Calculated properties

| crystal | space group | case | functional | remark | result |
|---|---|---|---|---|---|
| InGaP2 | R-3m | (11-20) surface, 9.9 Å film | MACE-MPA-0 (machine-learned potential) | - | surface energy 0.55 J/m2 |
| Sc3 Y4 | I4/mmm | (101) surface plane, thickness t = 3.4 Å | optPBE-vdW | - | work function 3.17 eV |
| Ge2 Ni4 Sc3 Si2 | Immm | - | OFR2 | doubtful: it includes the strain energy of another functional's geometry | formation energy -0.85 eV/atom |
| F1 Lu1 O3 Se1 | P2_1/m | Br_O center (3-fold site), 1/12 substitution | hybrid DFT (HSE06) | - | mean distance from the doped site to its nearest neighbour 2.694 Å; change in volume per atom 3.679 % |
| Ba1 Ga1 | I4/mmm | (100) surface plane, thickness t = 3.7 Å | DFT (LDA) | doubtful: it includes the strain energy of another functional's geometry | surface energy 0.87 J/m2 |
| Ag2 B1 Ga1 S4 | I-4 | (100) surface plane, thickness t = 5.5 Å | hybrid DFT (HSE06) | - | theoretical smallest direct gap 2.687 eV |
| Ga1 Hf2 Zn3 | Fmmm | - | DFT-PBEsol | - | density of states within about 0.4 eV of the Fermi level 0.448 states/eV per atom |
| B2 O6 Ra1 Sn1 | R-3 | - | DD-r2SCANH | - | theoretical widest gap near the Fermi level 7.399 eV; theoretical gap between filled and empty levels 7.399 eV |
| Ni2 Np1 | C2/m | - | DFT-PBEsol | - | lattice constant a 8.431 Å; lattice constant b 4.868 Å; lattice constant c 4.921 Å |
| C1 Ge1 Si3 | R3m | Co_Si center (site 3 of 6), 1/18 substitution | DFT-PBEsol | doubtful: it relaxed to a cell whose proportions differ from the given one's by over 8% | substitution energy -0.73 eV |
| Cd1 Hg2 Se1 Te2 | I-4m2 | neutral Hg_Te center, supercell size: 30 atoms | DFT (r2SCAN) | - | mean outward shift of the defect site's first shell of neighbours -0.013 Å; largest shift of a host atom 0.919 Å |
| M'-yttrium tantalate | - | Ir_Y center, 1/4 substitution | optB88-vdW | doubtful: it includes the strain energy of another functional's geometry | substitution energy 9.88 eV |